| crystal | system | method | remark | result |
|---|---|---|---|---|
| N-doped Pca2₁ HfO2 with N substituting on 3.12% of the anion sublattice and compensating O vacancies on 1.56% of O sites | (001) thin film, ε_biaxial = 0%, Hf32O61N2 supercell, coherent switching via Pbcm with oxygen passing through the cation layers | HSE06 on r²SCAN+rVV10 geometries | - | calculated energy gap (at the transition state) 4.13 eV |
| rock salt GaN with P on 4.17% of the anion sites | stress-free, Ga48P2N46 cell | HSE06 on r²SCAN+rVV10 geometries | this method missed its lab check | calculated energy gap (counting any defect levels) 2.41 eV |
| tetragonal (P42/nmc) ZrO2 with Ge on 6.25% of the cation sites and Ti on 6.25% of the cation sites | stress-free, one quasi-random Zr28Ge2Ti2O64 cell | r²SCAN | not checked against measurements | calculated energy gap (counting any defect levels) 3.39 eV |
| Na-doped wurtzite Zn0.67Mg0.33O with 8.33% cation substitution and compensating O vacancies on 4.17% of O sites | unstressed, disorder represented by a single Zn28Mg16Na4O46 quasirandom cell | HSE | this method missed its lab check | calculated energy gap (counting any defect levels) 3.03 eV |
| Hf0.75Zr0.25O2 with the monoclinic P21/c structure and 3.12% cationic substitution by Ge | unstressed, disorder represented by a single Hf23Zr8GeO64 quasirandom cell | HSE | not checked against measurements | calculated energy gap (counting any defect levels) 5.44 eV |
| bilayer of GaSe-type GaInS2 (S-In-Ga-S from the bottom) on HfSe2 in AbC AbbA stacking | site order bottom to top, uppercase = anion, coherently strained layers | HSE06 on r²SCAN+rVV10 geometries | not checked against measurements | calculated energy gap 1.20 eV |
| Al0.67Sc0.33N in the flat-layer P6_3/mmc-type hexagonal structure (planarity imposed), 16.7% of cation sites occupied by Y | εxx = εyy = +3% referred to the wurtzite phase's (0001) plane, one SQS realization, Al24Sc16Y8N48 | r²SCAN+rVV10 | the same calculation in HSE06 missed its lab check | calculated energy gap (counting any defect levels) 1.37 eV |
| yttrium and tungsten co-doped Hf0.5Zr0.5O2, antipolar orthorhombic phase (Pbca), at 6.25% and 3.12% of cation sites, respectively | unstressed, disorder represented by a single Zr15Hf14Y2WO64 quasirandom cell | HSE06 on r²SCAN+rVV10 geometries | not checked against measurements | calculated energy gap (counting any defect levels) 4.03 eV |
| a bilayer of GaSe-type In2SeTe (Se-In-In-Te from the bottom) in AbbA BccB stacking | sites lettered from the bottom, anions in capitals | rev-vdW-DF2 | not checked against measurements | calculated energy gap 0.71 eV |
| wurtzite AlN with Mg and Zr substituting for 25% and 25% of all cations, respectively, and confined to every second (0001) plane | fully relaxed Al24Mg12Zr12N48 supercell | HSE | this method missed its lab check | calculated energy gap (counting any defect levels) 2.31 eV |
| Mg-doped, O-deficient Pca2_1 ZrO2 with Mg on 3.12% of cation sites and O vacancies on 1.56% (charge-compensating) plus 1.56% (uncompensated) of the O sites | unstressed, disorder represented by a single Zr31MgO62 quasirandom cell | HSE | not checked against measurements | calculated energy gap (counting any defect levels) 2.44 eV |
| Ga:Hf0.75Zr0.25O2 in the antipolar Pbca phase, 6.25 cation% Ga, with compensating V_O on 1.56% of O sites | unstressed, disorder represented by a single Hf23Zr7Ga2O63 quasirandom cell | HSE06 on r²SCAN+rVV10 geometries | not checked against measurements | calculated energy gap (counting any defect levels) 5.25 eV |